Calculated properties

## ordered Sr0.75Ca0.25Br2 (space group I4/mmm)
DFT-PBEsol results
remark: without LO-TO splitting
highest Γ-point phonon frequency: 155 cm⁻¹

## K2NaNbO8 (space group I-42m)
AM05 results
remark: without LO-TO splitting
highest Γ-point phonon frequency: 889 cm⁻¹

## W2CuPt (space group Pmmm)
MACE-MPA-0 (machine-learned potential) results
remark: without LO-TO splitting
highest Γ-point phonon frequency: 199 cm⁻¹

## MgIn2GeN4 (space group I-42m)
DFT-PBEsol results
remark: without LO-TO splitting
highest Γ-point phonon frequency: 677 cm⁻¹

## LaNiCuGa (space group R3m)
MACE-MPA-0 (machine-learned potential) results
remark: without LO-TO splitting
highest Γ-point phonon frequency: 203 cm⁻¹

## Sn (space group C2/m)
DFT-r2SCAN results
remark: without LO-TO splitting
highest Γ-point phonon frequency: 201 cm⁻¹
measured: Sn (β-Sn, I41/amd): highest zone-centre phonon 132.5 cm⁻¹ (Γ5 mode, neutron scattering)

## Ti2CO (space group R3m)
MACE-MPA-0 (machine-learned potential) results
remark: without LO-TO splitting
highest Γ-point phonon frequency: 534 cm⁻¹

## Hg6S2SeTe3 (space group P3m1)
Stillinger-Weber (force field) results
remark: without LO-TO splitting
highest Γ-point phonon frequency: 325 cm⁻¹

## ZnIn2SiN4 (space group I-42m)
DFT-PBEsol results
remark: without LO-TO splitting
highest Γ-point phonon frequency: 762 cm⁻¹

## Cs3AgMoWO8 (space group P3m1), on the lattice of Cs3NaMoWO8
DFT-PBEsol results
remark: without LO-TO splitting
highest Γ-point phonon frequency: 918 cm⁻¹

## LiCuTe (space group F-43m)
DFT-PBEsol results
remark: without LO-TO splitting
highest Γ-point phonon frequency: 315 cm⁻¹

## PtRh (space group P-6m2)
MACE-MPA-0 (machine-learned potential) results
remark: without LO-TO splitting
highest Γ-point phonon frequency: 181 cm⁻¹